DFT results

AgHfY in P21/m
functional: HSEsol
density of states N(E) averaged over approximately EF ± 0.4 eV: 0.600 states/eV per atom

CaMgGa2 in Fm-3m
functional: DFT-PBEsol
Hill shear modulus: 25.52 GPa
Young's modulus (Voigt–Reuss–Hill average): 64.68 GPa
elastic stiffness constant C11: 72.94 GPa
elastic stiffness constant C12: 32.96 GPa
elastic stiffness constant C44: 30.06 GPa
Poisson's ratio (Hill): 0.267

AlGaSc2N4 in P2/m, +2% axial strain in the [100] direction
functional: TM
calculated band-gap energy: 1.2 eV

Hf3CdN4 in Pm-3m
functional: PET-OMAD-S (machine-learned potential)
remark: without LO-TO splitting
highest Γ-point phonon frequency: 558 cm^-1

CrTiSe2 in P-31m
functional: DFT (LDA)
remark: doubtful
volume per atom: 15 Å^3/atom

RbCa3ZnPAs2 in Pmm2
functional: mBEEF
me*: 0.25 mₑ

Ir2NiGa in P4/mmm
functional: PET-OMat-S (machine-learned potential)
volume per atom: 13 Å^3/atom

PbMgF6 in Fm-3m
functional: DFT-PBEsol
E_form: -2.5 eV atom⁻¹